Simulation summary

compound & system & theory & remark & result \\
\hline
bare Ru(0001) & reaction HfCl4 → HfCl3* + Cl* at a full inhibitor layer of butylphosphonic acid (bound by BuPO3H2 → PC4H10O3* + ½ H2; 5.7 per nm²), less one molecule per cell,, 1.57 nm² cell, gas at 10 Pa & transition-state theory on rev-vdW-DF2//r2SCAN+rVV10 & not checked against measurements; from a constrained structure, not a true saddle; the inhibitors move aside, over an unknown barrier; the reference layer relaxed to a lower form; the top may be a constrained point on the way into the layer; with estimated vibrations & log10 of net reaction events per site per second at 150 °C, disregarding competing reactions -19.5; log10 of net reaction events per site per second at 250 °C, disregarding competing reactions -15.7; log10 of net reaction events per site per second at 350 °C, disregarding competing reactions -13.1 \\
gas-phase reaction Al(CH3)Br2 → AlBr2 + CH3 & - & CCSD(T)//PBE0-D3(BJ) & not checked against measurements & ΔH_298K of reaction 342.5 kJ/mol \\